Task: estimate the mBEEF result for a (010)-oriented surface of francium zinc telluride (Fr2Zn2Te3) (C2/m) (4.5 Å film) (remark: doubtful: it includes the strain energy of another functional's geometry).
Answer: E_surf 0.11 J m-2

Task: estimate the r²SCAN result for P substituting for Al in 2H-CuAlO2 (P63/mmc) (1 in 8).
Answer: lattice parameter a 2.887 Å, c-axis lattice parameter 11.36 Å, average distance from the dopant site to its 6 nearest neighbors 2.052 Å and relative change in mean atomic volume 3.474 %

Task: estimate the r²SCAN+SOC result for the (110) surface of Sc2IrPt (P4/mmm) (6.8 Å film) (remark: doubtful: it includes the strain energy of another functional's geometry).
Answer: E_surf 1.64 J m-2

Q: What does PET-OMAD-S (machine-learned potential) give for AlGaAsSb (Pmm2)?
A: The V/N is 25.6 Å³/atom.

Task: estimate the HSE06 result for a film, in (101) orientation, of V5W4Ru intermetallic (about 9 Å thick ({510} on the underlying cubic axes), with Nb for the outermost V).
Answer: work function 3.73 eV

Q: What does r²SCAN give for the (110) surface of CsBiN (C2/m) (9.2 Å film)?
A: The work function is 1.99 eV.

Task: estimate the r²SCAN+rVV10 result for the (0001) surface of Fe3Ni (R-3m) (5.7 Å film).
Answer: work function 4.08 eV

Q: What does r²SCAN+D3(BJ) give for Sb6S4Te5 (Cm)?
A: The mean interlayer d-spacing is 10.00 Å.

Q: What does vdW-DF2 give for a neutral Sr-site vacancy in Sr2Cs2PAs (P4mm) (24-atom cell)?
A: The net spin magnetic moment per cell is 1.992 μB and the largest single-site spin moment (m_max) is 0.154 μB.

Q: What does r²SCAN give for a (100)-oriented surface of Sc3Pd2 intermetallic (P4/mbm) (10.9 Å film)?
A: The calculated band gap is 0.00 eV.

Task: estimate the HSE06 result for a (101)-oriented surface of calcium ruthenium phosphide (CaRuP) (P4/nmm) (10.4 Å film) (remark: doubtful: the cells may differ in a second way, such as a distortion that only some of them made, so their differences needn't come from the stated change).
Answer: work function 3.34 eV

Task: estimate the r²SCAN result for a (110)-oriented surface of Pd4Cu intermetallic (I4/mmm) (7.7 Å film).
Answer: work function 5.05 eV

Q: What does r²SCAN give for Ti3Ir2Si3 (Cmcm)?
A: The DOS near EF (about ±0.4 eV) is 0.608 states/eV per atom.

Task: estimate the AM05 result for SnGePt2O8 (Immm).
Answer: highest Gamma-point phonon wavenumber of the calculated cell 780.5 cm-1

Q: What does r²SCAN give for a neutral Pd-on-Cu antisite (site 2 of 2) in YPd6Cu6 (C2/m) (26-atom cell, from the pure elements)?
A: The ΔEf is 0.13 eV.

Task: estimate the HSE06 result for the (0001) surface of Ni3Fe (P63/mmc) (4.0 Å film).
Answer: work function 4.65 eV

Task: estimate the r²SCAN result for a neutral Na-site vacancy in NaBiF6 (sodium hexafluorobismuthate) (R-3) (32-atom cell, from the pure elements).
Answer: ΔEf 8.38 eV

Q: What does HSE06 give for Cd replacing In (site 3 of 3) in GaIn3P2As2 (P-4m2) (1 in 12)?
A: The calculated widest gap in the density of states around EF is 0.687 eV and the calculated highest occupied to lowest unoccupied eigenvalue gap is 0.000 eV.

Task: estimate the MACE-MPA-0 (machine-learned potential) result for a (100)-oriented surface of Co2AgCu intermetallic (I4/mmm) (8.9 Å film).
Answer: E_surf 1.26 J m-2

Q: What does r²SCAN+D3(BJ) give for an atomically thin sheet of Mo2WSSe5 (Cm) (2 layers)?
A: The calculated smallest valence-to-conduction band gap at the same k-point is 1.396 eV.

Task: estimate the r²SCAN result for tantalum tungsten boride (TaWB) (P4/mbm).
Answer: DOS near EF (about ±0.4 eV) 0.385 states/eV per atom

Task: estimate the PBEsol result for Ta replacing Nb in NbRu2Pt intermetallic (P4/mmm) (1 in 8).
Answer: DOS near EF (about ±0.4 eV) 0.772 states/eV per atom

Task: estimate the rev-vdW-DF2 result for calcium lead molybdenum oxide (CaPb3Mo2O10) (Pmm2) (remark: doubtful).
Answer: mh* (harmonic average over directions) 1.216 m_0

Q: What does LDA give for a sheet of InGeTe3 (P-31m) (2 layers)?
A: The calculated band gap is 0.61 eV.

Q: What does TM give for TiAl5 (Cmmm)?
A: The DOS near EF (about ±0.4 eV) is 0.595 states/eV per atom.

Q: What does r²SCAN+rVV10 give for Nb substituting for Bi (site 2 of 2) in GeBi4Te7 (P-3m1) (1 in 12)?
A: The ΔE_sub is 0.26 eV.

Task: estimate the r²SCAN result for scandium zirconium cobalt germanide (ScZrCoGe2) (C2/m).
Answer: formation energy per atom -0.77 eV/atom

Q: What does r²SCAN give for Mo substituting for Nb in WC-type NbN (P-6m2) (1 in 18)?
A: The lattice parameter a is 2.948 Å, the c-axis lattice parameter is 2.872 Å, the average distance from the dopant site to its 6 nearest neighbors is 2.209 Å and the relative change in mean atomic volume is -0.458 %.

Q: What does MS1 give for a sheet of As2Se3 (P-3m1) (1 layer)?
A: The electron affinity χ is 4.49 eV.

Task: estimate the r²SCAN result for zirconium molybdenum silicide (Zr2MoSi2) (P4/mbm).
Answer: DOS near EF (about ±0.4 eV) 0.370 states/eV per atom, isotropic shear modulus μ (Hill approximation) 109.3 GPa, Hill Young's modulus EH 270.5 GPa, elastic tensor component C11 298.6 GPa, elastic tensor component C12 135.3 GPa and elastic tensor component C13 106.5 GPa

Q: What does PBEsol give for Sn2NbTaZrHf (C2)?
A: The compression modulus is 139 GPa.

Task: estimate the PET-MAD-S 1.6 (machine-learned potential) result for a neutral Al-site vacancy (site 2 of 4) in Ti2TaAl9 intermetallic (Fmmm) (36-atom cell, from the pure elements).
Answer: ΔEf 2.33 eV